We ran GGA-PBEsol on BiSc6As2Se3 in No. 12 (remark: without LO-TO splitting) and found that its highest-frequency Γ mode without LO–TO splitting is 297 cm-1.

When ordered Si0.5Ge0.1Sn0.4 in No. 119 (at a pressure of 2 GPa) is calculated with HSE, the computed band-gap energy is 0.78 eV.

When Au (fcc, Fm-3m) is measured, the resistivity is 2.2 μΩ cm (300 K). We ran r²SCAN on hcp Au and found that its bulk resistivity at room temperature is 3.4 μΩ·cm.

When PdMgO3 in No. 182 is calculated with GGA-PBEsol, the heat of formation is -1.26 eV/atom.

When Ga2In4Sb5As in No. 156 is calculated with PET-OMat-S (machine-learned potential), the bulk modulus is 40 GPa.

We ran r2SCAN+D3(BJ) on PbNaSb in No. 216 and found that its mean atomic volume is 33.9 Å³/atom.

When TiLi2N2 in No. 164 (under uniaxial strain of +2.4% in the [1-100] direction, other dimensions fixed) is calculated with GGA-PBEsol (remark: without LO-TO splitting), the highest-frequency Γ mode without LO–TO splitting is 672 cm-1.

Measurements on unstrained CoTa2 (C16, I4/mcm) find a band gap of 0 eV (a metal, no gap). We ran HSE on CoTa2 in No. 140 ((001) in-plane biaxial strain of -1%) and found that its computed band-gap energy is 0.00 eV.

When SnAl2Si3O11 in No. 1 is calculated with HSE06+D3(BJ), the heat of formation is -2.68 eV/atom.

When Ga2Al4N3As3 in P3m1 is calculated with HSE, the heat of formation is -0.43 eV/atom.

When Ta4Ti2C3 in P3m1 is calculated with HSE12s+SOC, the computed band-gap energy is 0.00 eV.

We ran GGA-PBEsol on ZnAl2SiN4 in I-42m and found that its heat of formation is -1.18 eV/atom.

We ran HSE on PdPtRuTa in No. 47 and found that its mean density of states in a window of roughly ±0.2 eV centred on EF is 0.519 states/eV per atom and its mean Fermi speed is 4.306 10⁵ m/s.

When NbRu3Al2 in Cmmm is calculated with HSEsol, the computed band-gap energy is 0.00 eV.

We ran GGA-PBEsol on TaKN2 in No. 122 and found that its lowest zone-center optical phonon frequency (negative if imaginary) is 78.87 cm-1, its average high-frequency dielectric constant is 5.604, its mean long-wavelength refractive index is 2.367 and its birefringence Δn (ne − no) is 0.070.

We ran GGA-PBEsol on Cd5Y in No. 216 (remark: without LO-TO splitting) and found that its highest-frequency Γ mode without LO–TO splitting is 207 cm-1.